rev-vdW-DF2 predicts that HCHO adsorbed on Ir(111) (remark: some starts fell apart, so it may be short-lived) has a shortest bond from adsorbate C to surface Ir of 2.10 Å, a shortest bond from adsorbate O to surface Ir of 2.17 Å, a C-H bond length within the adsorbate of 1.10 Å and a C-O bond length within the adsorbate of 1.42 Å.